First-principles data

- clean Mo(110), surface Mo atom (bonded to 10 Mo, and to Zn and C of the adsorbate; 0.1 Å above the adsorbate-free surface's top heavy atom) beside intact adsorbed ZnMe2, coverage = 0.89/nm2: r2SCAN+rVV10 (remark: at best metastable, as a reacted form is lower) shortest bond length Mo-Mo 2.72 Å, longest bond length Mo-Mo 3.25 Å, bond length Mo-Zn (to the adsorbate) 2.59 Å, bond length Mo-C (to the adsorbate) 2.69 Å